DFT results

GaVCGe [R3m]; PET-OMAD-S (machine-learned potential) (remark: without LO-TO splitting); ω_max(Γ) 603 cm^-1
AlB5As6 [Amm2]; GFN1-xTB (tight binding) (remark: without LO-TO splitting); ω_max(Γ) 945 cm^-1